Computed values

PET-MAD-S 1.6 (machine-learned potential) gives ZnIr2Sn2 (space group P-3m1) an isotropic shear modulus μ (Hill approximation) of 48.68 GPa, a VRH Young's modulus of 131.3 GPa, an elastic modulus C11 of 191.8 GPa, an elastic modulus C12 of 116.2 GPa, an elastic modulus C13 of 115.8 GPa and an elastic modulus C33 of 223.5 GPa.
PBEsol predicts that ordered Rb2S0.5Se0.5 (space group P4/mmm) has an isotropic shear modulus μ (Hill approximation) of 7.50 GPa, a VRH Young's modulus of 19.53 GPa, an elastic modulus C11 of 25.98 GPa, an elastic modulus C12 of 12.97 GPa and an elastic modulus C13 of 10.25 GPa.
PET-MAD-S 1.6 (machine-learned potential) gives PtAg3 (space group P-6m2) an isotropic shear modulus μ (Hill approximation) of 37.11 GPa, a VRH Young's modulus of 100.8 GPa, an elastic modulus C11 of 208.0 GPa, an elastic modulus C12 of 98.47 GPa, an elastic modulus C13 of 70.30 GPa and an elastic modulus C33 of 182.5 GPa.
r²SCAN predicts that ordered LiBa0.5Sr0.5Bi (space group C2/m) has an isotropic shear modulus μ (Hill approximation) of 24.37 GPa, a VRH Young's modulus of 57.62 GPa, a ν (Hill average) of 0.182, a speed of sound (longitudinal, polycrystalline) of 3.297 km s⁻¹, a polycrystalline transverse sound velocity of 2.055 km s⁻¹ and an elastic-constant Debye temperature TD of 213.4 K.